DFT results

## bare, unpassivated (-111) surface of the monoclinic polymorph of HfO2, N atom (in C2H6N; bonded to 2 C, and to Hf of the surface) of the adsorbed product of the step HfCp(NMe2)3 → Hf(C5H5)(NMe2)2* + NMe2*, at a coverage of 0.76/nm²
HSE06 ΔSCF on r²SCAN+rVV10 geometries results
remark: its lab check passed, but had no case like this; the product may have lower forms
N 1s BE (vs. E_vac of the adsorbate-free surface, one-point calibration to experiment): 402.13 eV

## CaF2-type NiSi2, Si on the Ni site (SiNi)
RPBE results
remark: not checked against measurements
isotropic elastic dipole (positive for lattice expansion): 8.0 eV

## monoclinic InGaZnO4 (space group P2/m), Al-for-Ga substitution complexed with a Sn-for-Ga substitution (AlGa–SnGa), Ga/Zn row ordering, q = +1
DFT (r2SCAN) results
q_Bader(Zn) for one atom 2.8 Å from the defect center: 1.32 e
q_Bader(O) for one atom 3.3 Å from the defect center: -1.44 e
q_Bader(Ga) for one atom 3.5 Å from the defect center: 1.92 e
q_Bader(O) for one atom 3.5 Å from the defect center: -1.29 e
q_Bader(Ga) for one atom 3.6 Å from the defect center: 1.92 e
q_Bader(Zn) for one atom 4.2 Å from the defect center: 1.33 e

## elementary step Si2H6(ads) + I(ads) → SiH3SiH2(ads) + HI(ads) on the Si-terminated (10-12) surface of NbSi2
RPBE//rev-vdW-DF2 results
remark: not checked against measurements
reaction energy at infinite separation of the adsorbed species: 0.84 eV

## MoO2(CH3C(O)CC(CH3)O)(acac) adsorbed on Mo(110), acac: acetylacetonate
optB88-vdW//rev-vdW-DF2 results
remark: the same calculation in rev-vdW-DF2 missed its lab check; close to its periodic image, so may depend on the cell's size
formation energy taking Mo(s), CH4(g), H2O(g) and H2(g) as the reference states: 3.38 eV

## amorphous SiO2 with one OH group to six Si (modelled as Si36O75H6), reaction Si-O + NH3 → Si-NH2 + H-O of one molecule with one Si-O bond, at one 1.62 Å bond picked as typical, with the attacked Si bonded to 4 O, and the leaving O to 2 Si at an angle of 137° to the bond, in the product
r²SCAN+rVV10 results
remark: the glass is a bond-switching model
Bader charge on Si at the site of attack: 3.24 e
QTAIM charge of the leaving O atom: -1.47 e
net Bader charge on the reacting molecule's N: -1.61 e
Bader charge on the transferred H atom: 0.64 e

## single gas-phase pair of neutral Sc and Os atoms, lowest-energy spin-unrestricted solution found
scalar-relativistic Hartree-Fock results
remark: unlike r2SCAN's
net number of unpaired spins at a separation of 0.3 Å: 1
net number of unpaired spins at a separation of 2 Å: 3

## amorphous Al2SiO5 with one added Mg atom, εF = Eg/2, referenced to the VBM
PBEsol on r²SCAN geometries results
remark: not checked against measurements; a learned potential made the glass
lowest-energy charge state: 2 e

## one added water molecule (whole or as two hydroxyls) in amorphous In-Zn oxide (In:Zn = 1:3)
DFT (r2SCAN) results
remark: a learned potential made the glass; not checked against measurements, and a related check on crystals missed; the sites that gave a value needn't be typical
standard deviation over sites beside voids of the energy as two hydroxyls less that as the whole molecule: 0.23 eV

## the reaction HCOOH* → COOH* + H* on Rh(111) precovered with 9.9 CO per nm², 1.01 nm² cell
rev-vdW-DF2 results
remark: not checked against measurements
reaction energy at infinite separation of the adsorbed species: 0.41 eV

## diamond cubic Si, substitutional B impurity complexed with Cr in an interstitial position (B_Si–Cr_i), charge +1, spin 2, about Cs symmetry, nucleus: Si with 4 Si at 2.35 to 2.36 Å, 4.81 Å from the atom with the most spin, mean of 3 alike
hybrid DFT (HSE06) results
site spin magnetisation (Voronoi-cell integration): 0.018 electrons
PAW-sphere s spin population of the atom: 0.002 electrons
site-projected net spin of p character (PAW sphere): 0.005 electrons
d-projected spin magnetization within the atom's PAW sphere: 0.001 electrons

## cleavage of the Si–H bond in the SiGe cluster model SiH(GeH3)2–H by HF in aqueous solution, 3 additional explicit water molecules, 1 M etchant, direct pathway without an adduct, not the lowest path found
PBE0-D3(BJ)/SMD//B3LYP-D4 results
remark: this method missed its lab check
ΔG‡ at 25 °C (maximum rise in G from the reactants or any prior minimum): 90.5 kJ mol⁻¹

## ZrO2 (space group Pca21), interstitial Mn
r²SCAN with HSE06 band edges results
remark: a lower state may be missing; less sure for a partly filled d or f shell; the carriers may be the host's own; a charge may not be stable; the host's gap may be too narrow
(2-/3-) triple acceptor level above the valence band: 5.19 eV
(2-/3-) triple acceptor level below the conduction band: 0.31 eV

## loss of one Br atom from adsorbed Ti(NH)Br3 to the N/Ti-terminated TiN(100) surface, leaving Ti(NH)Br2* and Br*
RPBE//rev-vdW-DF2 results
transition-state energy relative to the adsorbed reactant: 0.57 eV

## magnesium-doped HfO2 in the polar Pca2_1 phase, Mg on 3.12% of cation sites with compensating V_O on 1.56% of O sites, Hf31MgO63 SQS (one configuration), (001) film strained biaxially by -2%, collective polarization reversal, o-t-o path
r²SCAN+rVV10 results
average anion displacement relative to the cations: 0.567 Å
effective charge of an anion over its travel: -2.01 e

## MoH(O)F3···AlH2F product complex formed by gas-phase ligand exchange between MoOF4 and AlH3, spin-zero state
PBE0-D3(BJ)//ωB97X-D3(BJ) (ωB97X-V for some structures) results
remark: not checked against measurements
298 K enthalpy referenced to the isolated reactants: -232.0 kJ mol⁻¹